DFT results

According to RPBE//r2SCAN+rVV10, the reaction AlCl3(THF)2* + 3 H* (on O) → Al vacancy holding 3 H + AlCl3(THF)2(g) at a top Al atom (originally bonded to 3 O) on adsorbate-free α-Al2O3(0001) (surface area of 1.37 nm² per cell) (remark: not checked against measurements; a state may be metastable; crowded by its periodic images) has an energy required for desorption of the etch product of 0.44 eV.

According to TASK, nitrogen vacancy (V_N) in the vicinity of the SiO2/GaN(1-100) interface (interface 1, 1.7 Å into GaN, 4×Ga coordination) (remark: one site in one model; the defect moves or rebonds away from this site; its rebonding leaves an atom further out short of a bond; the same calculation in HSE06 missed its lab check) has an effective correlation energy U for defect charge q = +1 of 3.78 eV.